Computed values

Within r2SCAN, orthorhombic Sn5In7Ba (Imm2) is found to have a zz component of the Ba electric-field-gradient tensor in its principal axis system of 3.36 ×10²¹ V/m², a Ba-site field-gradient asymmetry parameter of 0.03, a Ba quadrupolar coupling constant CQ (absolute value) of 19.2 MHz and a highest-frequency Ba NQR line of 9.58 MHz.